Q: What does LDA give for ordered KTa0.5Nb0.5O3 (P4/mmm)?
A: The volume is 12.4 Å³/atom.